Calculated properties

C7Ge4Si [P3m1] by OFR2 => calculated E_gap 0.0 eV
CdNa2S4Sn [I-4, no. 82] by r2SCAN+D3(BJ)-ATM => low-frequency dielectric constant 7
AuGa2Mg4Pt3 [C2, no. 5], +2% biaxial strain in the (001) plane by r2SCAN meta-GGA => calculated E_gap 0.0 eV
CoO2Pd delafossite, +2.4% biaxial strain in the (0001) plane, other dimensions held by GGA-PBEsol => lowest q = 0 optical phonon frequency ν_opt (minus sign if imaginary) 159.4 cm^-1
Ga4Al3P4As3 [R3m] by HSE06 hybrid DFT => effective mass of electrons 0.37 m₀
Ge2HfO8Ti [I-4, no. 82] by B3PW91 (remark: doubtful: it includes the strain energy of another functional's geometry) => alloy formation enthalpy from the I41/a parent compounds HfGeO4 and TiGeO4 14.01 meV/atom
AgCNO [P2_1/m, no. 11], +2% biaxial strain in the (001) plane by HISS => calculated E_gap 5.1 eV
Y2RhAgAl4 [Amm2] by GGA-PBEsol => electron-phonon resistivity at 300 K 37 μΩ-cm
Hg5SSe3Te [R3m, no. 160] by GGA-PBEsol => calculated E_gap 0.0 eV
TiTa3 [Cmcm] by r2SCAN meta-GGA (remark: doubtful) => electron-phonon resistivity at 300 K 64 μΩ-cm
C3GeSi [R-3m, no. 166] by r2SCAN+rVV10 (remark: without LO-TO splitting) => top zone-centre optical mode 1186 cm^-1
AgCdGeNaSe4 [I-4, no. 82] by r2SCAN+D3(BJ)-ATM (remark: doubtful: it includes the strain energy of another functional's geometry) => alloy formation enthalpy from the I-4 parent compounds Na2CdGeSe4 and Ag2CdGeSe4 -7.841 meV/atom
Al2NP [R3m, no. 160] by PET-OMat-S (machine-learned potential) => formation enthalpy -0.7 eV/atom
spinel Mg2O4Si, +1.5% uniaxial strain along [111] by HSE06 hybrid DFT => calculated E_gap 6.9 eV; vs expt.: unstrained Mg2O4Si (forsterite, Pnma): band gap = 8.7 eV (300 K, normal-incidence specular reflectance)
Cu3Ga [Pm-3m, no. 221] by PET-MAD-S 1.6 (machine-learned potential) => lowest q = 0 optical phonon frequency ν_opt (minus sign if imaginary) 166.1 cm^-1
IrLaSr2Y [P4/mmm, no. 123] by HISS (remark: without LO-TO splitting) => top zone-centre optical mode 157 cm^-1
AuBr2Cs [C2/m, no. 12] by GGA-PBEsol => average volume per atom 54 Å³ per atom
CTaW [Cm, no. 8] by PET-OMat-S (machine-learned potential) => average volume per atom 13 Å³ per atom
Cd2HgSe3 [Imm2, no. 44] by r2SCAN meta-GGA => lattice parameter a 4.354 Å, unit-cell parameter b 13.04 Å, cell parameter along the c axis 6.144 Å, calculated density 6.304 g/cm3, average nearest-neighbor distance 2.659 Å
InN4ScY2 [Cmmm, no. 65], -1.2% biaxial strain in the (001) plane by PET-OMat-S (machine-learned potential) => E_strain 4.330 meV/atom, mean in-plane stress σ_∥ (positive = tensile) -4.309 GPa
Br3ClCsOTa [P1, no. 1] by GGA-PBEsol (remark: doubtful) => hole conductivity effective mass (directional harmonic mean) 1.597 m₀
AlGaInP4Y [Pm, no. 6] by DD-r2SCANH => calculated E_gap 1.9 eV
BrINa2 [R-3m, no. 166] by HSE06 hybrid DFT => lattice parameter a 4.411 Å, cell parameter along the c axis 21.62 Å, calculated density 3.457 g/cm3, average nearest-neighbor distance 3.084 Å
Cd2MgS6Zn3 [Pmm2, no. 25] by PET-OMAD-S+D3(BJ) (machine-learned potential) => formation enthalpy -0.9 eV/atom